Computed values

compound, symmetry, theory, result
Al2 Pt3 Ti1, P-3m1, DFT-r2SCAN, free-carrier plasma energy without interband screening 4.10 eV; minimum unscreened plasma energy over polarizations 3.21 eV; lowest plasmon energy 18.77 eV; −ε′/ε″ (633 nm) 0.26; opaque-surface solar absorptance α_sol 40 %; visible transmittance T_vis at a film thickness of 10 nm 31 %
Li3TlPa2Se6, C2/m, r²SCAN+rVV10, occupation n_6s per Tl atom 1.9; occupied Tl 6s band center relative to the valence band maximum -4.60 eV; occupation n_6p per Tl atom 1.0; occupation n_6d per Pa atom 2.4; occupation n_5f per Pa atom 1.8; occupied Pa 5f band center relative to the valence band maximum -1.02 eV
Pb1 Po1 Se1 Sn1, R3m, r²SCAN+rVV10, conduction-band effective mass 0.13 mₑ
B2 Ba1 O6 Rh1, R-3, DFT-r2SCAN, electron density-of-states effective mass 2.9 mₑ; conduction-band effective DOS at room temperature 1.2e+20 cm⁻³; energy separation to the next conduction band of the same spin 1.92 eV; effective mass (holes) 3.4 mₑ; hole density-of-states effective mass 5.3 mₑ; VB effective density of states at room temperature 3.1e+20 cm⁻³
K2 Ni3 S4, Fddd, DFT-r2SCAN, elastic modulus c11 75.2 GPa; elastic modulus c12 46.7 GPa; elastic modulus c13 13.6 GPa; elastic modulus c22 73.2 GPa; elastic modulus c23 11.9 GPa; elastic modulus c33 31.5 GPa
Cu1 Te1 Tl1, P-6m2, r²SCAN+rVV10, D(EF) 0.16 per eV per atom
Br6 Li1 Rb2 Ti1, C2/m, r²SCAN+U+rVV10, mean Ti spin moment together with the spin it induces in its surroundings 1 Bohr magnetons
Mg1 Pt3 Sn4 Sr2, P-4m2, DFT-r2SCAN, "L* value 77; CIELAB a* -1; CIELAB b* (+ yellow, − blue) 18; C* 18"
Sr2Pt3AuGe4, P-4m2, DFT-r2SCAN, "absorption cross section per particle volume (C_abs/V) for a small sphere immersed in water, 400 to 700 nm 28 μm²/μm³; absorption cross section per particle volume (C_abs/V) for a small sphere immersed in water, 700 to 1350 nm 5.3 μm²/μm³"
C1 Fe1 Li1 O7 S1, P21, r²SCAN+U, electron density-of-states effective mass 22 mₑ; conduction-band effective DOS at room temperature 2.5e+21 cm⁻³; energy separation to the next conduction band of the same spin 0.02 eV; hole density-of-states effective mass 28 mₑ; VB effective density of states at room temperature 3.6e+21 cm⁻³; splitting between the top valence band and the next same-spin band 0.00 eV
La3Ga2Si, Pnma, DFT-r2SCAN, magnetization 0.076 T; spin polarization ratio at the Fermi level 18 %
Ag1 Au2 Mg4 Rh1, R-3m, DFT-r2SCAN, N(EF) including spin-orbit coupling 0.34 per eV per atom